According to transition-state theory on rev-vdW-DF2//r²SCAN+rVV10, the reaction C6H11* + H2 → C6H12 + H* at a full inhibitor layer of 3-hexyne (bound by hexyne + H* → C6H11*; 2.5 per nm²) on amorphous HfO2 with 6.7 OH per nm² (1.19 nm² cell, gas at 10 Pa) (remark: r2SCAN+rVV10 missed its lab check on layers' densities and losses; a higher saddle may lie on the way; one patch of a glass that a learned potential made; with estimated vibrations) has a log10(net TOF / s⁻¹) at 150 °C, without competing reactions of -30.8, a log10(net TOF / s⁻¹) at 250 °C, without competing reactions of -24.4, a log10(net TOF / s⁻¹) at 350 °C, without competing reactions of -20.0 and a log10(net TOF / s⁻¹) at 450 °C, without competing reactions of -16.8. According to transition-state theory on rev-vdW-DF2//r²SCAN+rVV10, the reaction AlMe3 → AlMe2* + Me* (AlMe3 = trimethylaluminium) at a full inhibitor layer of aniline (bound by aniline → C6H6N* + ½ H2; 2.0 per nm²) on bare W(110) (1.48 nm² cell, gas at 10 Pa) (remark: not checked against measurements; the product can fall back, so it assumes a further step that takes 1 s; with estimated vibrations) has a log10(net TOF / s⁻¹) at 150 °C, without competing reactions of 2.8, a log10(net TOF / s⁻¹) at 250 °C, without competing reactions of -0.6 and a log10(net TOF / s⁻¹) at 350 °C, without competing reactions of -2.9. At the transition-state theory on rev-vdW-DF2//r²SCAN+rVV10 level, the reaction Ru(tmm)(CO)3 → Ru(tmm)(CO)2* + CO* (Ru(tmm)(CO)3 = tricarbonyl(trimethylenemethane)ruthenium) at a full inhibitor layer of methanesulfonic acid (bound by MeSO3H → CH3SO3* + ½ H2; 5.7 per nm²), less one molecule per cell, on bare Ru(0001) slab (1.57 nm² slab cell, gas phase at 10 Pa) (remark: not checked against measurements; a structure isn't fully relaxed; a surface atom is drawn up, over an unknown barrier; from a constrained structure, not a true saddle; the final products' energy is unknown; the inhibitors move aside, over an unknown barrier; with estimated vibrations) shows a log10(net TOF / s⁻¹) at 150 °C, without competing reactions of -43.2, a log10(net TOF / s⁻¹) at 250 °C, without competing reactions of -35.2 and a log10(net TOF / s⁻¹) at 350 °C, without competing reactions of -29.7. According to transition-state theory on r²SCAN+rVV10, the reaction HfCp(NMe2)3 → C11H22HfN3* + H* (by C-H scission; HfCp(NMe2)3 = (cyclopentadienyl)tris(dimethylamido)hafnium) at a full inhibitor layer of 1,3-dimethylimidazol-2-ylidene (bound by IMe → C5H7N2* + ½ H2; 3.4 per nm²) on bare Cu(111) slab (1.48 nm² slab cell, gas phase at 10 Pa) (remark: not checked against measurements; a product has no bond to the surface, and might desorb; assumes that the H is carried off; the inhibitors move aside, over an unknown barrier; with estimated vibrations) has a log10(net TOF / s⁻¹) at 150 °C, without competing reactions of -13.3, a log10(net TOF / s⁻¹) at 250 °C, without competing reactions of -11.3 and a log10(net TOF / s⁻¹) at 350 °C, without competing reactions of -9.9. According to transition-state theory on rev-vdW-DF2//r²SCAN+rVV10, the reaction [C6H17N2Si]* + Ru(tmm)(CO)3 → [C6H17N2Si]Ru(tmm)(CO)2* + CO (Ru(tmm)(CO)3 = tricarbonyl(trimethylenemethane)ruthenium) at a full inhibitor layer of bis(dimethylamino)dimethylsilane (bound by SiMe2(NMe2)2 → SiC6H17N2* + ½ H2; 2.0 per nm²) on bare Mo(110) slab (1.54 nm² slab cell, gas phase at 10 Pa) (remark: not checked against measurements; an upper limit; from a constrained structure, not a true saddle; the final products' energy is unknown; the true top may be higher; with estimated vibrations) has a log10(net TOF / s⁻¹) at 150 °C, without competing reactions of -19.8, a log10(net TOF / s⁻¹) at 250 °C, without competing reactions of -16.6 and a log10(net TOF / s⁻¹) at 350 °C, without competing reactions of -14.4. At the transition-state theory on rev-vdW-DF2//r²SCAN+rVV10 level, the reaction [C4H10O2Si]H* + RuO4 → [C4H10O2Si]ORuO2(OH)* at a full inhibitor layer of butyltrihydroxysilane (bound by Si(nBu)(OH)3 + H* → SiC4H11O2* + H2O; 2.8 per nm²), less one molecule per cell, on amorphous SiO2 with 4.1 OH per nm² (1.45 nm² cell, gas at 10 Pa) (remark: not checked against measurements; an unconfirmed saddle; one patch of a glass that a learned potential made; the slab has a lower form; with estimated vibrations) shows a log10(net TOF / s⁻¹) at 150 °C, without competing reactions of -6.4, a log10(net TOF / s⁻¹) at 250 °C, without competing reactions of -5.2 and a log10(net TOF / s⁻¹) at 350 °C, without competing reactions of -4.4. At the transition-state theory on rev-vdW-DF2//r²SCAN+rVV10 level, the reaction Ru(tmm)(CO)3 → Ru(tmm)(CO)2* + CO* (Ru(tmm)(CO)3 = tricarbonyl(trimethylenemethane)ruthenium) at a full inhibitor layer of trimethoxy(propyl)silane (bound by Si(nPr)(OMe)3 → SiC6H15O3* + ½ H2; 1.8 per nm²) on bare Pt(111) slab (1.67 nm² slab cell, gas phase at 10 Pa) (remark: not checked against measurements; from a constrained structure, not a true saddle; the inhibitors move aside, over an unknown barrier; the product can fall back, so it assumes a further step that takes 1 s; the top may be a constrained point on the way into the layer; with estimated vibrations) shows a log10(net TOF / s⁻¹) at 150 °C, without competing reactions of -9.4, a log10(net TOF / s⁻¹) at 250 °C, without competing reactions of -10.2 and a log10(net TOF / s⁻¹) at 350 °C, without competing reactions of -10.7. At the transition-state theory on rev-vdW-DF2//r²SCAN+rVV10 level, the reaction [C2H3O2]* + Ru(cymene)(chd) → [C2H3O2]Ru(cymene)* + chd (Ru(cymene)(chd) = (1,3-cyclohexadiene)(p-cymene)ruthenium) at a full inhibitor layer of acetic acid (bound by AcOH + NH2* → C2H3O2* + NH3; 4.3 per nm²), less one molecule per cell, on amorphous Si3N4 with surface densities of 4.3 NH2 and 4.3 NH per nm² (1.16 nm² slab cell, gas phase at 10 Pa) (remark: not checked against measurements; from a constrained structure, not a true saddle; its edge-sharing tetrahedra may be unusually reactive; one patch of a glass that a learned potential made; the slab has a lower form; the true top may be higher; with estimated vibrations) shows a log10(net TOF / s⁻¹) at 150 °C, without competing reactions of -29.2, a log10(net TOF / s⁻¹) at 250 °C, without competing reactions of -23.8 and a log10(net TOF / s⁻¹) at 350 °C, without competing reactions of -20.1.